Br8CeNaSn2 [P2/m]
functional: r2SCAN+U
saturation magnetisation μ_0M_s: 0.027 T